Simulation summary

At the transition-state theory on HSE06-D3(BJ)//r2SCAN+rVV10 level, the reaction Ge2H6(g) → GeH3* + GeH3* (dissociative adsorption; the two halves go to facing atoms of two dimer rows) at whichever two nearby dimer atoms give the lowest path (bare Si and bare Si) on clean Si(001)-(2×1) under +3.0% biaxial strain (A = 2.51 nm² per surface cell) (remark: r2SCAN+rVV10 missed its lab check on barriers; the path was followed in a higher electronic state) shows a log10 of the rate constant in s⁻¹ from the adsorbed state at 800 °C of 9.9 and a log10 of the rate constant in s⁻¹ from the adsorbed state at 1000 °C of 10.3. According to transition-state theory on ωB97M-V//r2SCAN+rVV10, the reaction O-Si(SiCl3)Cl2* + H2O + H2O → O-Si(SiCl3)Cl(OH)* + HCl + H2O (co-reactant's ligand exchange; following O-H* + Si2Cl6 → O-Si(SiCl3)Cl2* + HCl; the grafted Si is bonded to one O of the surface; SiCl3 = trichlorosilyl) on α-cristobalite SiO2(101) with 4.9 single silanols per nm² (1.63 nm² cell) (remark: r2SCAN+rVV10 missed its lab check on barriers; the products lie above the transition state) has a log10 of the rate constant in s⁻¹ from the adsorbed state at 100 °C of 2.9, a log10 of the rate constant in s⁻¹ from the adsorbed state at 200 °C of 4.6, a log10 of the rate constant in s⁻¹ from the adsorbed state at 300 °C of 5.7 and a log10 of the rate constant in s⁻¹ from the adsorbed state at 400 °C of 6.5. At the transition-state theory on rev-vdW-DF2//r2SCAN+rVV10 level, the reaction Br* + H* → HBr(g) (recombinative desorption) at the two atoms of one dimer (Ge-Br and Ge-H) on otherwise H-covered Si(001)-2×1 (2.36 nm² cell) (remark: r2SCAN+rVV10 missed its lab check on barriers; the products lie above the transition state; the saddle may be that of another motion) shows a log₁₀ of the first-order rate constant for barrier crossing at 400 °C, in s⁻¹ of 1.2, a log₁₀ of the first-order rate constant for barrier crossing at 600 °C, in s⁻¹ of 4.3, a log₁₀ of the first-order rate constant for barrier crossing at 800 °C, in s⁻¹ of 6.1 and a log₁₀ of the first-order rate constant for barrier crossing at 1000 °C, in s⁻¹ of 7.4.